Calculated properties

With HSEsol, we obtain for In$_{2}$GaBAs$_{4}$ (space group Pmm2) (remark: doubtful) a m$_{e}$* of 0.07 m_e.

With HISS+SOC, we obtain for Cu2In2SSe3 (space group C2) a m$_{e}$* of 0.13 m_e.